Computed values

Q: What does EAM (force field) give for TaTiW2Mo2 in #139?
A: The bulk modulus is 233 GPa.

Q: What does PET-OMAD-S (machine-learned potential) give for Y3Ag2Al in #123?
A: The bulk modulus is 65 GPa.

Q: What does DFT-PBEsol give for HfTi2VO8 in #71?
A: The bulk modulus is 228 GPa.

Task: estimate the DFT-PBEsol result for TaNb2Si4Ge2 in #1.
Answer: bulk modulus 181 GPa

Task: estimate the PET-OMAD-S (machine-learned potential) result for B8P2As2Bi3Sb in #6.
Answer: bulk modulus 111 GPa

Task: estimate the PET-OMat-S (machine-learned potential) result for BaPb4Te4S in #71.
Answer: bulk modulus 37 GPa

Task: estimate the PET-OMat-S (machine-learned potential) result for Hf6AlAs2 in #189.
Answer: bulk modulus 128 GPa

Task: estimate the MACE-MPA-0 (machine-learned potential) result for LaYNiCu in #38.
Answer: bulk modulus 53 GPa

Task: estimate the PET-MAD-S 1.6 (machine-learned potential) result for Y3ScPt4Ag4 in #8.
Answer: bulk modulus 105 GPa

Q: What does DFT-PBEsol give for CaPtGe in #198?
A: The bulk modulus is 80 GPa.

Task: estimate the SevenNet-l3i5 (machine-learned potential) result for CdZn5Se4S2 in #157.
Answer: bulk modulus 58 GPa

Q: What does PET-OMAD-S (machine-learned potential) give for BaPd2InAl in P4/nmm?
A: The bulk modulus is 73 GPa.

Task: estimate the DFT-r2SCAN result for TaRhZn2 in #35.
Answer: bulk modulus 156 GPa

Q: What does PET-OMat-S (machine-learned potential) give for InNiGe in #216?
A: The bulk modulus is 96 GPa.

Task: estimate the PET-OMat-S (machine-learned potential) result for Y4Co3NiSn2 in Cm.
Answer: bulk modulus 80 GPa

Q: What does DFT-PBEsol give for LaPtGa3 in #107?
A: The bulk modulus is 100 GPa.

Task: estimate the DFT-r2SCAN result for NaAgZnSnS4 in #82.
Answer: bulk modulus 51 GPa

Task: estimate the MACE-MPA-0 (machine-learned potential) result for BaPd8P2 in #12.
Answer: bulk modulus 111 GPa

Q: What does PET-OMat-S+D3(BJ) (machine-learned potential) give for ZrSnS4 in #15?
A: The bulk modulus is 40 GPa.

Task: estimate the MACE-MPA-0 (machine-learned potential) result for Li2BaO2 in #164.
Answer: bulk modulus 63 GPa

Q: What does DFT-r2SCAN give for Ni3CuAl2 in #123?
A: The bulk modulus is 182 GPa.

Q: What does EAM (force field) give for Cu3Ag2Al4 in #44?
A: The bulk modulus is 119 GPa.

Q: What does MACE-MPA-0 (machine-learned potential) give for NiAu2Ag3Pd6In3 in #8?
A: The bulk modulus is 99 GPa.

Task: estimate the PET-OMat-S (machine-learned potential) result for ordered Sr0.5Ca1.5Ge in #26.
Answer: bulk modulus 33 GPa